Calculations on AuPd5 in #123 with PET-OMAD-S (machine-learned potential) yield a formation energy of -0.02 eV atom⁻¹.
With PBEsol, we obtain for BaPb2Sc4O9 in R-3m a formation energy of -2.89 eV atom⁻¹.
With HSE06, we obtain for BaEuCu2Se2F2 in P4mm (remark: doubtful: it includes the strain energy of another functional's geometry) a formation energy of -2.20 eV atom⁻¹.
Calculations on TaV3Pd4 in P-1 with PBEsol yield a formation energy of -0.23 eV atom⁻¹.
Calculations on Ga4CoIrSc2 in #38 with PBEsol yield a formation energy of -0.66 eV atom⁻¹.
Calculations on HfRh6Sn in P4/mmm with LDA (remark: doubtful: it includes the strain energy of another functional's geometry) yield a formation energy of -0.51 eV atom⁻¹.
With mBEEF, we obtain for CrZrSb in #62 (remark: doubtful: it includes the strain energy of another functional's geometry) a formation energy of -0.47 eV atom⁻¹.
Calculations on NiPtGe4 in P21212 with SCAN (remark: doubtful: it includes the strain energy of another functional's geometry) yield a formation energy of -0.31 eV atom⁻¹.
With SCAN, we obtain for Pb3MgSe3Te in #25 a formation energy of -0.66 eV atom⁻¹.
Calculations on zinc metastannate in #155 with SevenNet-l3i5 (machine-learned potential) yield a formation energy of -1.50 eV atom⁻¹.
With PET-OMat-S (machine-learned potential), we obtain for SnCd2GeP2Sb2 in #5 a formation energy of -0.01 eV atom⁻¹.
Calculations on BiNaSTe in #160 with SevenNet-0 (machine-learned potential) yield a formation energy of -0.64 eV atom⁻¹.
With r2SCAN+rVV10, we obtain for Si2H7NS in #9 a formation energy of -0.24 eV atom⁻¹.
With MACE-MPA-0 (machine-learned potential), we obtain for lanthanum aluminate in #11 a formation energy of -3.42 eV atom⁻¹. In the lab, LaAlO3 (perovskite, R-3c) shows a formation enthalpy of -1801.6 kJ/mol (298 K).
With PET-OMat-S (machine-learned potential), we obtain for InFeCe3 in #221 a formation energy of -0.21 eV atom⁻¹.
Calculations on Ni2In in Pnma with PET-OMat-S (machine-learned potential) yield a formation energy of -0.06 eV atom⁻¹.
Calculations on ZrNbZn6 in Amm2 with PBEsol yield a formation energy of -0.22 eV atom⁻¹.
With vdW-DF3-opt2, we obtain for Cd2ZnS2Se in #107 (remark: doubtful: it includes the strain energy of another functional's geometry) a formation energy of -0.52 eV atom⁻¹.
With PET-OMat-S (machine-learned potential), we obtain for VMoHfS6 in #149 (remark: doubtful: it includes the strain energy of another functional's geometry) a formation energy of -0.94 eV atom⁻¹.
With r2SCAN, we obtain for Cu4PbCaO6 in #25 a formation energy of -1.19 eV atom⁻¹.
With LDA, we obtain for Mg3N2 in P-3m1 a formation energy of -0.89 eV atom⁻¹. Experimentally, Mg3N2 (Ia-3) has a formation enthalpy of -461.2 kJ/mol (298 K).
With rVV10, we obtain for CdSn2S3 in #139 a formation energy of -0.60 eV atom⁻¹.
With r2SCAN-L, we obtain for Re2GaC in C2/m (remark: doubtful: it includes the strain energy of another functional's geometry) a formation energy of 0.31 eV atom⁻¹.
With r2SCAN, we obtain for CuW2Ta2 in #139 a formation energy of 0.06 eV atom⁻¹.